Calculations on gaseous AlBr2Cl (10 Pa in N₂ diluent (100 Pa)) with unimolecular rate theory on PBE0-D3(BJ) (remark: the same calculation in ωB97M-V missed its lab check on main-group rates) yield a log10 of an upper bound on the total one-step unimolecular decomposition rate in s⁻¹ (100 °C) of -41.4, a log10 of an upper bound on the total one-step unimolecular decomposition rate in s⁻¹ (200 °C) of -29.9, a log10 of an upper bound on the total one-step unimolecular decomposition rate in s⁻¹ (300 °C) of -22.6 and a log10 of an upper bound on the total one-step unimolecular decomposition rate in s⁻¹ (400 °C) of -17.5.
With unimolecular rate theory on CCSD(T)//PBE0-D3(BJ), we obtain for gaseous TiBr3 (10 Pa in N₂ diluent (100 Pa)) (remark: the same calculation in ωB97M-V missed its lab check on main-group rates) a log10 of an upper bound on the total one-step unimolecular decomposition rate in s⁻¹ (100 °C) of -37.1, a log10 of an upper bound on the total one-step unimolecular decomposition rate in s⁻¹ (200 °C) of -26.6, a log10 of an upper bound on the total one-step unimolecular decomposition rate in s⁻¹ (300 °C) of -19.8 and a log10 of an upper bound on the total one-step unimolecular decomposition rate in s⁻¹ (400 °C) of -15.2.
Calculations on gaseous Ru(PF3)5 (10 Pa in N₂ diluent (100 Pa)) with unimolecular rate theory on ωB97M-V//PBE0-D3(BJ) (remark: this method missed its lab check on main-group rates) yield a log10 of an upper bound on the total one-step unimolecular decomposition rate in s⁻¹ (100 °C) of -5.5, a log10 of an upper bound on the total one-step unimolecular decomposition rate in s⁻¹ (200 °C) of -0.2, a log10 of an upper bound on the total one-step unimolecular decomposition rate in s⁻¹ (300 °C) of 3.3, a log10 of an upper bound on the total one-step unimolecular decomposition rate in s⁻¹ (400 °C) of 5.6 and a temperature at which an upper bound on the total one-step unimolecular decomposition rate reaches 0.01 s⁻¹ of 160 °C.
With unimolecular rate theory on PBE0-D3(BJ), we obtain for gaseous Sc(acac)3 (10 Pa in 100 Pa of N2, acac: acetylacetonate) (remark: the same calculation in ωB97M-V missed its lab check on main-group rates) a log10 of an upper bound on the total one-step unimolecular decomposition rate in s⁻¹ (100 °C) of -18.9, a log10 of an upper bound on the total one-step unimolecular decomposition rate in s⁻¹ (200 °C) of -10.7, a log10 of an upper bound on the total one-step unimolecular decomposition rate in s⁻¹ (300 °C) of -5.3, a log10 of an upper bound on the total one-step unimolecular decomposition rate in s⁻¹ (400 °C) of -1.6 and a temperature at which an upper bound on the total one-step unimolecular decomposition rate reaches 0.01 s⁻¹ of 390 °C.
With unimolecular rate theory on r2SCAN-D4//PBE0-D3(BJ), we obtain for gaseous SiI3OCH(CH2N(CH3)2)(CH3) (10 Pa in 100 Pa of N2) (remark: the same calculation in ωB97M-V missed its lab check on main-group rates; faster routes may be missing) a log10 of an upper bound on the total one-step unimolecular decomposition rate in s⁻¹ (100 °C) of -13.7, a log10 of an upper bound on the total one-step unimolecular decomposition rate in s⁻¹ (200 °C) of -7.8, a log10 of an upper bound on the total one-step unimolecular decomposition rate in s⁻¹ (300 °C) of -3.8, a log10 of an upper bound on the total one-step unimolecular decomposition rate in s⁻¹ (400 °C) of -0.7 and a temperature at which an upper bound on the total one-step unimolecular decomposition rate reaches 0.01 s⁻¹ of 355 °C.
Calculations on gaseous PtCl2 (10 Pa in N₂ diluent (100 Pa)) with unimolecular rate theory on ωB97M-V//PBE0-D3(BJ) (remark: this method missed its lab check on main-group rates; spin-orbit coupling is treated only roughly; the program warned about an electronic state) yield a log10 of an upper bound on the total one-step unimolecular decomposition rate in s⁻¹ (100 °C) of -34.0, a log10 of an upper bound on the total one-step unimolecular decomposition rate in s⁻¹ (200 °C) of -24.6, a log10 of an upper bound on the total one-step unimolecular decomposition rate in s⁻¹ (300 °C) of -18.5 and a log10 of an upper bound on the total one-step unimolecular decomposition rate in s⁻¹ (400 °C) of -14.3.
With unimolecular rate theory on ωB97M(2)//PBE0-D3(BJ), we obtain for gaseous CH2ICHO (10 Pa in N₂ diluent (100 Pa)) (remark: the same calculation in ωB97M-V missed its lab check on main-group rates; faster routes may be missing) a log10 of an upper bound on the total one-step unimolecular decomposition rate in s⁻¹ (100 °C) of -13.1, a log10 of an upper bound on the total one-step unimolecular decomposition rate in s⁻¹ (200 °C) of -7.5, a log10 of an upper bound on the total one-step unimolecular decomposition rate in s⁻¹ (300 °C) of -3.9, a log10 of an upper bound on the total one-step unimolecular decomposition rate in s⁻¹ (400 °C) of -1.5 and a temperature at which an upper bound on the total one-step unimolecular decomposition rate reaches 0.01 s⁻¹ of 375 °C.
With unimolecular rate theory on CCSD(T)//PBE0-D3(BJ), we obtain for gaseous CH3C(O)CHCO (10 Pa in N₂ diluent (100 Pa)) (remark: the same calculation in ωB97M-V missed its lab check on main-group rates; faster routes may be missing; the fastest channel needs a change of spin, so may be far slower; a ground state's spin is unsure) a log10 of an upper bound on the total one-step unimolecular decomposition rate in s⁻¹ (100 °C) of -24.4, a log10 of an upper bound on the total one-step unimolecular decomposition rate in s⁻¹ (200 °C) of -15.3, a log10 of an upper bound on the total one-step unimolecular decomposition rate in s⁻¹ (300 °C) of -9.5, a log10 of an upper bound on the total one-step unimolecular decomposition rate in s⁻¹ (400 °C) of -5.4 and a temperature at which an upper bound on the total one-step unimolecular decomposition rate reaches 0.01 s⁻¹ of 520 °C.
With unimolecular rate theory on ωB97M(2)//PBE0-D3(BJ), we obtain for gaseous Co(iPr-dad)2 (10 Pa in 100 Pa of N2, iPr-dad: 1,4-diisopropyl-1,4-diazabutadiene) (remark: the same calculation in ωB97M-V missed its lab check on main-group rates; faster routes may be missing) a log10 of an upper bound on the total one-step unimolecular decomposition rate in s⁻¹ (100 °C) of -11.5, a log10 of an upper bound on the total one-step unimolecular decomposition rate in s⁻¹ (200 °C) of -4.8, a log10 of an upper bound on the total one-step unimolecular decomposition rate in s⁻¹ (300 °C) of -0.5, a log10 of an upper bound on the total one-step unimolecular decomposition rate in s⁻¹ (400 °C) of 2.5 and a temperature at which an upper bound on the total one-step unimolecular decomposition rate reaches 0.01 s⁻¹ of 260 °C.
With unimolecular rate theory on r2SCAN-D4//PBE0-D3(BJ), we obtain for gaseous CH2CHCHCCH2 (10 Pa in N₂ diluent (100 Pa)) (remark: the same calculation in ωB97M-V missed its lab check on main-group rates; faster routes may be missing) a log10 of an upper bound on the total one-step unimolecular decomposition rate in s⁻¹ (100 °C) of -29.4, a log10 of an upper bound on the total one-step unimolecular decomposition rate in s⁻¹ (200 °C) of -19.5, a log10 of an upper bound on the total one-step unimolecular decomposition rate in s⁻¹ (300 °C) of -13.1, a log10 of an upper bound on the total one-step unimolecular decomposition rate in s⁻¹ (400 °C) of -8.5 and a temperature at which an upper bound on the total one-step unimolecular decomposition rate reaches 0.01 s⁻¹ of 620 °C.
Calculations on gaseous Al(CH3)2Br (10 Pa in N₂ diluent (100 Pa)) with unimolecular rate theory on PBE0-D3(BJ) (remark: the same calculation in ωB97M-V missed its lab check on main-group rates) yield a log10 of an upper bound on the total one-step unimolecular decomposition rate in s⁻¹ (100 °C) of -28.3, a log10 of an upper bound on the total one-step unimolecular decomposition rate in s⁻¹ (200 °C) of -18.5, a log10 of an upper bound on the total one-step unimolecular decomposition rate in s⁻¹ (300 °C) of -12.2, a log10 of an upper bound on the total one-step unimolecular decomposition rate in s⁻¹ (400 °C) of -7.7 and a temperature at which an upper bound on the total one-step unimolecular decomposition rate reaches 0.01 s⁻¹ of 595 °C.
With unimolecular rate theory on ωB97M-V//PBE0-D3(BJ), we obtain for gaseous CH3CH(CH3)CHC(CH3)CH3 (10 Pa in N₂ diluent (100 Pa)) (remark: this method missed its lab check on main-group rates; faster routes may be missing) a log10 of an upper bound on the total one-step unimolecular decomposition rate in s⁻¹ (100 °C) of -23.1, a log10 of an upper bound on the total one-step unimolecular decomposition rate in s⁻¹ (200 °C) of -14.1, a log10 of an upper bound on the total one-step unimolecular decomposition rate in s⁻¹ (300 °C) of -8.2, a log10 of an upper bound on the total one-step unimolecular decomposition rate in s⁻¹ (400 °C) of -4.1 and a temperature at which an upper bound on the total one-step unimolecular decomposition rate reaches 0.01 s⁻¹ of 465 °C.
Calculations on gaseous CH3NHCN (10 Pa in N₂ diluent (100 Pa)) with unimolecular rate theory on PBE0-D3(BJ) (remark: the same calculation in ωB97M-V missed its lab check on main-group rates; faster routes may be missing) yield a log10 of an upper bound on the total one-step unimolecular decomposition rate in s⁻¹ (100 °C) of -25.4, a log10 of an upper bound on the total one-step unimolecular decomposition rate in s⁻¹ (200 °C) of -16.6, a log10 of an upper bound on the total one-step unimolecular decomposition rate in s⁻¹ (300 °C) of -11.0, a log10 of an upper bound on the total one-step unimolecular decomposition rate in s⁻¹ (400 °C) of -7.1 and a temperature at which an upper bound on the total one-step unimolecular decomposition rate reaches 0.01 s⁻¹ of 620 °C.
Calculations on gaseous Al(hfac)I2 (10 Pa in 100 Pa of N2, hfac: hexafluoroacetylacetonate) with unimolecular rate theory on r2SCAN-D4//PBE0-D3(BJ) (remark: the same calculation in ωB97M-V missed its lab check on main-group rates) yield a log10 of an upper bound on the total one-step unimolecular decomposition rate in s⁻¹ (100 °C) of -21.7, a log10 of an upper bound on the total one-step unimolecular decomposition rate in s⁻¹ (200 °C) of -13.6, a log10 of an upper bound on the total one-step unimolecular decomposition rate in s⁻¹ (300 °C) of -8.3, a log10 of an upper bound on the total one-step unimolecular decomposition rate in s⁻¹ (400 °C) of -4.5 and a temperature at which an upper bound on the total one-step unimolecular decomposition rate reaches 0.01 s⁻¹ of 490 °C.
With unimolecular rate theory on ωB97M(2)//PBE0-D3(BJ), we obtain for gaseous MoH2Cp2 (10 Pa in N₂ diluent (100 Pa)) (remark: the same calculation in ωB97M-V missed its lab check on main-group rates; the fastest channel needs a change of spin, so may be far slower) a log10 of an upper bound on the total one-step unimolecular decomposition rate in s⁻¹ (100 °C) of -9.2, a log10 of an upper bound on the total one-step unimolecular decomposition rate in s⁻¹ (200 °C) of -4.0, a log10 of an upper bound on the total one-step unimolecular decomposition rate in s⁻¹ (300 °C) of -0.6, a log10 of an upper bound on the total one-step unimolecular decomposition rate in s⁻¹ (400 °C) of 1.8 and a temperature at which an upper bound on the total one-step unimolecular decomposition rate reaches 0.01 s⁻¹ of 255 °C.
With unimolecular rate theory on ωB97M-V//PBE0-D3(BJ), we obtain for gaseous CH2CHI (10 Pa in N₂ diluent (100 Pa)) (remark: this method missed its lab check on main-group rates; faster routes may be missing) a log10 of an upper bound on the total one-step unimolecular decomposition rate in s⁻¹ (100 °C) of -21.9, a log10 of an upper bound on the total one-step unimolecular decomposition rate in s⁻¹ (200 °C) of -14.4, a log10 of an upper bound on the total one-step unimolecular decomposition rate in s⁻¹ (300 °C) of -9.6, a log10 of an upper bound on the total one-step unimolecular decomposition rate in s⁻¹ (400 °C) of -6.3 and a temperature at which an upper bound on the total one-step unimolecular decomposition rate reaches 0.01 s⁻¹ of 600 °C.
With unimolecular rate theory on ωB97M-V//PBE0-D3(BJ), we obtain for gaseous Al(MeCp) (10 Pa in 100 Pa of N2) (remark: this method missed its lab check on main-group rates) a log10 of an upper bound on the total one-step unimolecular decomposition rate in s⁻¹ (100 °C) of -37.3, a log10 of an upper bound on the total one-step unimolecular decomposition rate in s⁻¹ (200 °C) of -25.7, a log10 of an upper bound on the total one-step unimolecular decomposition rate in s⁻¹ (300 °C) of -18.2, a log10 of an upper bound on the total one-step unimolecular decomposition rate in s⁻¹ (400 °C) of -12.9 and a temperature at which an upper bound on the total one-step unimolecular decomposition rate reaches 0.01 s⁻¹ of 780 °C.
Calculations on gaseous MoF3 (10 Pa in N₂ diluent (100 Pa)) with unimolecular rate theory on ωB97M(2)//PBE0-D3(BJ) (remark: the same calculation in ωB97M-V missed its lab check on main-group rates) yield a log10 of an upper bound on the total one-step unimolecular decomposition rate in s⁻¹ (100 °C) of -59.1, a log10 of an upper bound on the total one-step unimolecular decomposition rate in s⁻¹ (200 °C) of -43.8, a log10 of an upper bound on the total one-step unimolecular decomposition rate in s⁻¹ (300 °C) of -34.0 and a log10 of an upper bound on the total one-step unimolecular decomposition rate in s⁻¹ (400 °C) of -27.1.
Calculations on gaseous Ru(PhEt)(chd) (10 Pa in 100 Pa of N2, PhEt: ethylbenzene, chd: 1,3-cyclohexadiene) with unimolecular rate theory on ωB97M(2)//PBE0-D3(BJ) (remark: the same calculation in ωB97M-V missed its lab check on main-group rates; faster routes may be missing; far from the other functionals) yield a log10 of an upper bound on the total one-step unimolecular decomposition rate in s⁻¹ (100 °C) of -30.4, a log10 of an upper bound on the total one-step unimolecular decomposition rate in s⁻¹ (200 °C) of -19.7, a log10 of an upper bound on the total one-step unimolecular decomposition rate in s⁻¹ (300 °C) of -12.7, a log10 of an upper bound on the total one-step unimolecular decomposition rate in s⁻¹ (400 °C) of -7.9 and a temperature at which an upper bound on the total one-step unimolecular decomposition rate reaches 0.01 s⁻¹ of 580 °C.
Calculations on gaseous CH3CHCH2 (10 Pa in 100 Pa of N2) with unimolecular rate theory on r2SCAN-D4//PBE0-D3(BJ) (remark: the same calculation in ωB97M-V missed its lab check on main-group rates; faster routes may be missing) yield a log10 of an upper bound on the total one-step unimolecular decomposition rate in s⁻¹ (100 °C) of -31.0, a log10 of an upper bound on the total one-step unimolecular decomposition rate in s⁻¹ (200 °C) of -21.0, a log10 of an upper bound on the total one-step unimolecular decomposition rate in s⁻¹ (300 °C) of -14.5, a log10 of an upper bound on the total one-step unimolecular decomposition rate in s⁻¹ (400 °C) of -9.9 and a temperature at which an upper bound on the total one-step unimolecular decomposition rate reaches 0.01 s⁻¹ of 695 °C.
Calculations on gaseous CH3CH(CH3)NC(CH3)NC(CH3)CH3 (10 Pa in N₂ diluent (100 Pa)) with unimolecular rate theory on ωB97M(2)//PBE0-D3(BJ) (remark: the same calculation in ωB97M-V missed its lab check on main-group rates; faster routes may be missing) yield a log10 of an upper bound on the total one-step unimolecular decomposition rate in s⁻¹ (100 °C) of -25.3, a log10 of an upper bound on the total one-step unimolecular decomposition rate in s⁻¹ (200 °C) of -15.5, a log10 of an upper bound on the total one-step unimolecular decomposition rate in s⁻¹ (300 °C) of -9.2, a log10 of an upper bound on the total one-step unimolecular decomposition rate in s⁻¹ (400 °C) of -4.7 and a temperature at which an upper bound on the total one-step unimolecular decomposition rate reaches 0.01 s⁻¹ of 480 °C.
Calculations on gaseous CH3CH2CH2CH3 (10 Pa in N₂ diluent (100 Pa)) with unimolecular rate theory on r2SCAN-D4//PBE0-D3(BJ) (remark: the same calculation in ωB97M-V missed its lab check on main-group rates; faster routes may be missing) yield a log10 of an upper bound on the total one-step unimolecular decomposition rate in s⁻¹ (100 °C) of -24.9, a log10 of an upper bound on the total one-step unimolecular decomposition rate in s⁻¹ (200 °C) of -15.3, a log10 of an upper bound on the total one-step unimolecular decomposition rate in s⁻¹ (300 °C) of -9.0, a log10 of an upper bound on the total one-step unimolecular decomposition rate in s⁻¹ (400 °C) of -4.7 and a temperature at which an upper bound on the total one-step unimolecular decomposition rate reaches 0.01 s⁻¹ of 490 °C.
With unimolecular rate theory on PBE0-D3(BJ), we obtain for gaseous MoCp(CO)2(NO) (10 Pa in N₂ diluent (100 Pa)) (remark: the same calculation in ωB97M-V missed its lab check on main-group rates; a ground state's spin is unsure) a log10 of an upper bound on the total one-step unimolecular decomposition rate in s⁻¹ (100 °C) of -13.9, a log10 of an upper bound on the total one-step unimolecular decomposition rate in s⁻¹ (200 °C) of -7.1, a log10 of an upper bound on the total one-step unimolecular decomposition rate in s⁻¹ (300 °C) of -2.7, a log10 of an upper bound on the total one-step unimolecular decomposition rate in s⁻¹ (400 °C) of 0.4 and a temperature at which an upper bound on the total one-step unimolecular decomposition rate reaches 0.01 s⁻¹ of 320 °C.
With unimolecular rate theory on PBE0-D3(BJ), we obtain for gaseous TaCl5 (10 Pa in N₂ diluent (100 Pa)) (remark: the same calculation in ωB97M-V missed its lab check on main-group rates) a log10 of an upper bound on the total one-step unimolecular decomposition rate in s⁻¹ (100 °C) of -31.6, a log10 of an upper bound on the total one-step unimolecular decomposition rate in s⁻¹ (200 °C) of -21.3, a log10 of an upper bound on the total one-step unimolecular decomposition rate in s⁻¹ (300 °C) of -14.6, a log10 of an upper bound on the total one-step unimolecular decomposition rate in s⁻¹ (400 °C) of -9.9 and a temperature at which an upper bound on the total one-step unimolecular decomposition rate reaches 0.01 s⁻¹ of 720 °C.
Calculations on gaseous Mo(acac)3 (10 Pa in 100 Pa of N2, acac: acetylacetonate) with unimolecular rate theory on PBE0-D3(BJ) (remark: the same calculation in ωB97M-V missed its lab check on main-group rates) yield a log10 of an upper bound on the total one-step unimolecular decomposition rate in s⁻¹ (100 °C) of -23.0, a log10 of an upper bound on the total one-step unimolecular decomposition rate in s⁻¹ (200 °C) of -15.1, a log10 of an upper bound on the total one-step unimolecular decomposition rate in s⁻¹ (300 °C) of -9.9, a log10 of an upper bound on the total one-step unimolecular decomposition rate in s⁻¹ (400 °C) of -6.3 and a temperature at which an upper bound on the total one-step unimolecular decomposition rate reaches 0.01 s⁻¹ of 560 °C.
Calculations on gaseous CH3CHNCH3 (10 Pa in N₂ diluent (100 Pa)) with unimolecular rate theory on r2SCAN-D4//PBE0-D3(BJ) (remark: the same calculation in ωB97M-V missed its lab check on main-group rates; faster routes may be missing) yield a log10 of an upper bound on the total one-step unimolecular decomposition rate in s⁻¹ (100 °C) of -20.5, a log10 of an upper bound on the total one-step unimolecular decomposition rate in s⁻¹ (200 °C) of -12.3, a log10 of an upper bound on the total one-step unimolecular decomposition rate in s⁻¹ (300 °C) of -7.1, a log10 of an upper bound on the total one-step unimolecular decomposition rate in s⁻¹ (400 °C) of -3.6 and a temperature at which an upper bound on the total one-step unimolecular decomposition rate reaches 0.01 s⁻¹ of 460 °C.
Calculations on gaseous CH3CCN(CH3)CH3 (10 Pa in N₂ diluent (100 Pa)) with unimolecular rate theory on CCSD(T)//PBE0-D3(BJ) (remark: the same calculation in ωB97M-V missed its lab check on main-group rates; faster routes may be missing) yield a log10 of an upper bound on the total one-step unimolecular decomposition rate in s⁻¹ (100 °C) of -19.3, a log10 of an upper bound on the total one-step unimolecular decomposition rate in s⁻¹ (200 °C) of -11.1, a log10 of an upper bound on the total one-step unimolecular decomposition rate in s⁻¹ (300 °C) of -5.9, a log10 of an upper bound on the total one-step unimolecular decomposition rate in s⁻¹ (400 °C) of -2.2 and a temperature at which an upper bound on the total one-step unimolecular decomposition rate reaches 0.01 s⁻¹ of 405 °C.
With unimolecular rate theory on CCSD(T)//PBE0-D3(BJ), we obtain for gaseous Ti(CH3)Cl3 (10 Pa in N₂ diluent (100 Pa)) (remark: the same calculation in ωB97M-V missed its lab check on main-group rates) a log10 of an upper bound on the total one-step unimolecular decomposition rate in s⁻¹ (100 °C) of -13.6, a log10 of an upper bound on the total one-step unimolecular decomposition rate in s⁻¹ (200 °C) of -7.2, a log10 of an upper bound on the total one-step unimolecular decomposition rate in s⁻¹ (300 °C) of -3.2, a log10 of an upper bound on the total one-step unimolecular decomposition rate in s⁻¹ (400 °C) of -0.7 and a temperature at which an upper bound on the total one-step unimolecular decomposition rate reaches 0.01 s⁻¹ of 345 °C.
With unimolecular rate theory on ωB97M(2)//PBE0-D3(BJ), we obtain for gaseous CuO (10 Pa in N₂ diluent (100 Pa)) (remark: the same calculation in ωB97M-V missed its lab check on main-group rates) a log10 of an upper bound on the total one-step unimolecular decomposition rate in s⁻¹ (100 °C) of -32.3, a log10 of an upper bound on the total one-step unimolecular decomposition rate in s⁻¹ (200 °C) of -24.0, a log10 of an upper bound on the total one-step unimolecular decomposition rate in s⁻¹ (300 °C) of -18.7 and a log10 of an upper bound on the total one-step unimolecular decomposition rate in s⁻¹ (400 °C) of -14.9.
With unimolecular rate theory on CCSD(T)//PBE0-D3(BJ), we obtain for gaseous TaBr5 (10 Pa in 100 Pa of N2) (remark: the same calculation in ωB97M-V missed its lab check on main-group rates) a log10 of an upper bound on the total one-step unimolecular decomposition rate in s⁻¹ (100 °C) of -20.7, a log10 of an upper bound on the total one-step unimolecular decomposition rate in s⁻¹ (200 °C) of -12.8, a log10 of an upper bound on the total one-step unimolecular decomposition rate in s⁻¹ (300 °C) of -7.7, a log10 of an upper bound on the total one-step unimolecular decomposition rate in s⁻¹ (400 °C) of -4.2 and a temperature at which an upper bound on the total one-step unimolecular decomposition rate reaches 0.01 s⁻¹ of 490 °C.
Calculations on gaseous CH3CH(CH3)NCCHNC(CH3)CH3 (10 Pa in 100 Pa of N2) with unimolecular rate theory on PBE0-D3(BJ) (remark: the same calculation in ωB97M-V missed its lab check on main-group rates; faster routes may be missing) yield a log10 of an upper bound on the total one-step unimolecular decomposition rate in s⁻¹ (100 °C) of -5.0, a log10 of an upper bound on the total one-step unimolecular decomposition rate in s⁻¹ (200 °C) of 0.5, a log10 of an upper bound on the total one-step unimolecular decomposition rate in s⁻¹ (300 °C) of 3.8, a log10 of an upper bound on the total one-step unimolecular decomposition rate in s⁻¹ (400 °C) of 5.5 and a temperature at which an upper bound on the total one-step unimolecular decomposition rate reaches 0.01 s⁻¹ of 150 °C.
Calculations on gaseous Mo((CH3)3CN)2Cl2 (10 Pa in N₂ diluent (100 Pa)) with unimolecular rate theory on PBE0-D3(BJ) (remark: the same calculation in ωB97M-V missed its lab check on main-group rates) yield a log10 of an upper bound on the total one-step unimolecular decomposition rate in s⁻¹ (100 °C) of -14.4, a log10 of an upper bound on the total one-step unimolecular decomposition rate in s⁻¹ (200 °C) of -7.1, a log10 of an upper bound on the total one-step unimolecular decomposition rate in s⁻¹ (300 °C) of -2.3, a log10 of an upper bound on the total one-step unimolecular decomposition rate in s⁻¹ (400 °C) of 1.0 and a temperature at which an upper bound on the total one-step unimolecular decomposition rate reaches 0.01 s⁻¹ of 310 °C.